First-principles data

At the PBEsol on HSE06 geometries level, a complex of a Ge substitutional on Si and a C monovacancy in 4H-SiC (4H polytype, charge +1, spin 1/2, on the hexagonal site of Si and the quasi-cubic site of C, about Cs symmetry, nucleus: C with 3 Si at 1.87 to 1.88 Å and 1 Ge at 1.95 Å, 3.75 Å from the atom with the most spin, mean of 2 alike) shows an isotropic ¹³C hyperfine coupling constant of 21.9 MHz, an anisotropic ¹³C HFC A_aniso (A∥ = A_iso + 2A_aniso) of 3.91 MHz and a Voronoi spin population of the atom of 0.041 electrons.
At the HSE06 level, a C substitutional on O in quartz (SiO2) in P3221, #154 (charge +1, spin 1/2, about C1 symmetry, nucleus: C with 1 O at 1.38 Å and 2 Si at 1.84 to 1.85 Å, part of the defect and with the most spin) (remark: this charge is never the stable one) shows an isotropic ¹³C hyperfine coupling constant of 109 MHz, an anisotropic ¹³C HFC A_aniso (A∥ = A_iso + 2A_aniso) of 67.5 MHz, a Voronoi spin population of the atom of 0.723 electrons, a l = 0 projected spin population in the atom's PAW sphere of 0.028 electrons and a N_p↑ − N_p↓ in the atom's PAW sphere of 0.359 electrons.
According to r2SCAN on HSE06 geometries, Cu on C's site in C in Fd-3m (charge +1, spin 1, about C3v symmetry, nucleus: C with 4 C at 1.53 to 1.55 Å, 3.86 Å from the atom with the most spin, mean of 3 alike) (remark: in a test radical the isotropic part was over 25% off the all-electron value) has an isotropic ¹³C hyperfine coupling constant of 10.9 MHz and an anisotropic ¹³C HFC A_aniso (A∥ = A_iso + 2A_aniso) of 2.02 MHz.
At the r2SCAN on HSE06 geometries level, a complex of substitutional Au and substitutional C in Si (charge 0, spin 1/2, about Cs symmetry, nucleus: C with 3 Si at 1.93 Å and 1 Au at 2.23 Å, part of the defect, 4.08 Å from the atom with the most spin) (remark: in a test radical the isotropic part was over 25% off the all-electron value) shows an isotropic ¹³C hyperfine coupling constant of -2.58 MHz and an anisotropic ¹³C HFC A_aniso (A∥ = A_iso + 2A_aniso) of 2.31 MHz.
At the r2SCAN on HSE06 geometries level, a C substitutional on O in Mg1 O1 (charge +3, spin 1/2, about Cs symmetry, nucleus: C with 2 O at 1.43 Å and 4 Mg at 1.97 to 2.40 Å, part of the defect and with the most spin) (remark: this charge is never the stable one; in a test radical the isotropic part was over 25% off the all-electron value) shows an isotropic ¹³C hyperfine coupling constant of 167 MHz and an anisotropic ¹³C HFC A_aniso (A∥ = A_iso + 2A_aniso) of 79.3 MHz.
According to PBEsol on HSE06 geometries, a complex of a C substitutional on N and a C substitutional on Si in β-Si3N4 (charge 0, spin 1/2, on the N site with 3 Si at a mean 1.73 Å, about Cs symmetry, nucleus: C with 3 N at 1.53 to 1.54 Å and 1 C at 1.55 Å, part of the defect, 1.55 Å from the atom with the most spin) has an isotropic ¹³C hyperfine coupling constant of -25.5 MHz, an anisotropic ¹³C HFC A_aniso (A∥ = A_iso + 2A_aniso) of 0.61 MHz and a Voronoi spin population of the atom of 0.000 electrons.